crystal	space group	system	functional	result	experiment
tetragonal Cu5Li9Si5	No. 82	-	DFT (PBEsol)	density 3.69 g/cm³; states at Fermi level 0.29 per eV per atom	-
tetragonal In2Pd4S	No. 123	-	DFT (r2SCAN)	density 9.40 g/cm³; energy above competing phases 236 meV/atom; cohesive energy 3.79 eV/atom; states at Fermi level 0.26 per eV per atom	-
tetragonal Cu2Nb3Li21Te4	No. 129	nonmagnetic calculation	DFT (r2SCAN)	density 2.83 g/cm³; cohesive energy 2.75 eV/atom; states at Fermi level 0.328 per eV per atom	-
Na2ZnSiSe4	I-4	-	r²SCAN+rVV10	density 3.78 g/cm³; energy above competing phases 24 meV/atom; cohesive energy 3.38 eV/atom	-
tetragonal ZnO	No. 136	-	DFT (r2SCAN)	density 5.47 g/cm³; energy above competing phases 33 meV/atom; cohesive energy 3.76 eV/atom	ZnO (P63mc): density 5.61 g/cm³ (theoretical density), cohesive energy 174 kcal/mol
orthorhombic Tl2Te3	No. 62	-	DFT (r2SCAN)	density 7.22 g/cm³; energy above competing phases 33 meV/atom; cohesive energy 2.40 eV/atom	Tl2Te3 (monoclinic, Cc): density 7.988 g/cm³ (X-ray density, X-ray diffraction)
hexagonal In5PdLa3	No. 189	-	DFT (r2SCAN)	density 7.50 g/cm³; energy above competing phases -6 meV/atom; cohesive energy 3.85 eV/atom; states at Fermi level 0.40 per eV per atom	-
hexagonal U3ThB8	No. 191	-	DFT (PBEsol)	density 12.66 g/cm³; states at Fermi level 0.78 per eV per atom	-
hexagonal Nb3Ga3Si2O13	No. 189	-	DFT (r2SCAN)	density 4.53 g/cm³; energy above competing phases 146 meV/atom; cohesive energy 5.94 eV/atom	-
rhombohedral ZnMg3Ba2	No. 166	-	r²SCAN+rVV10	density 3.67 g/cm³; cohesive energy 2.00 eV/atom; states at Fermi level 1.207 per eV per atom	-
tetragonal ZrHfO4	No. 119	-	DFT (r2SCAN)	density 6.51 g/cm³; cohesive energy 7.63 eV/atom	-
hexagonal LuTe	No. 187	-	DFT (r2SCAN)	density 9.09 g/cm³; cohesive energy 4.60 eV/atom; states at Fermi level 0.38 per eV per atom	-
orthorhombic ZnBi2O4	No. 23	-	DFT (r2SCAN)	density 7.94 g/cm³; energy above competing phases 99 meV/atom; cohesive energy 3.77 eV/atom	-
orthorhombic BaSi	No. 63	-	DFT (r2SCAN)	density 4.34 g/cm³; energy above competing phases -30 meV/atom; cohesive energy 3.88 eV/atom; states at Fermi level 0.24 per eV per atom	density 4.433 g/cm³ (X-ray)
tetragonal WTa6Ti	No. 123	-	r²SCAN+rVV10	density 15.69 g/cm³; energy above competing phases 32 meV/atom; cohesive energy 7.92 eV/atom; states at Fermi level 1.19 per eV per atom	-
ZnIn2ZrS5	P3m1	-	r²SCAN+rVV10	density 4.21 g/cm³; energy above competing phases 73 meV/atom; cohesive energy 4.20 eV/atom	-
rhombohedral Zr6N	No. 148	-	DFT (r2SCAN)	density 6.46 g/cm³; energy above competing phases 3 meV/atom; cohesive energy 6.15 eV/atom; states at Fermi level 0.74 per eV per atom	-
CsGa3	I-4m2	-	DFT (r2SCAN)	density 5.45 g/cm³; energy above competing phases -39 meV/atom; cohesive energy 2.53 eV/atom	-
orthorhombic TaLaO4	No. 36	-	DFT (r2SCAN)	density 7.76 g/cm³; energy above competing phases -49 meV/atom; cohesive energy 7.39 eV/atom	-
Na2PtH3	P42/mmc	-	DFT (PBEsol)	density 5.45 g/cm³; states at Fermi level 0.10 per eV per atom	-
monoclinic UCd3O6	No. 14	-	DFT (r2SCAN)	density 8.22 g/cm³; energy above competing phases 12 meV/atom; cohesive energy 4.66 eV/atom	-
TmScO3	Pnma	-	DFT (r2SCAN)	density 7.31 g/cm³; energy above competing phases 37 meV/atom	-
hexagonal Ag5Y	No. 191	-	DFT (r2SCAN)	density 8.58 g/cm³; states at Fermi level 0.49 per eV per atom	-
beta-BiI	C2/m	-	r²SCAN+rVV10	density 6.89 g/cm³; energy above competing phases 12 meV/atom; cohesive energy 2.33 eV/atom	-
hexagonal Hg3Tm	No. 194	-	DFT (r2SCAN)	density 14.10 g/cm³; energy above competing phases -38 meV/atom; states at Fermi level 0.47 per eV per atom	-
hexagonal NiLaSbH2	No. 194	-	DFT (r2SCAN)	density 7.27 g/cm³; energy above competing phases -45 meV/atom; cohesive energy 3.93 eV/atom; states at Fermi level 0.11 per eV per atom	-
tetragonal SnPbDyNa	No. 99	-	DFT (r2SCAN)	density 7.72 g/cm³; energy above competing phases 103 meV/atom; states at Fermi level 0.33 per eV per atom	-
orthorhombic TiO3H2	No. 55	-	DFT (r2SCAN)	density 3.14 g/cm³; energy above competing phases 77 meV/atom; cohesive energy 5.09 eV/atom	-
tetragonal ZnLi2SiTe4	No. 121	-	r²SCAN+rVV10	density 4.52 g/cm³; energy above competing phases 29 meV/atom; cohesive energy 3.06 eV/atom	-
CaMgMo2O8	P-3m1	-	DFT (r2SCAN)	density 3.58 g/cm³; energy above competing phases 68 meV/atom; cohesive energy 5.70 eV/atom	-
AlB2-type YB2	-	-	DFT (r2SCAN)	density 5.04 g/cm³; states at Fermi level 0.28 per eV per atom	density 5.05 g/cm³ (AlB2 type, calculated from lattice parameters)
orthorhombic AuK2	No. 63	-	DFT (r2SCAN)	density 3.01 g/cm³; energy above competing phases 79 meV/atom; cohesive energy 1.87 eV/atom; states at Fermi level 0.57 per eV per atom	-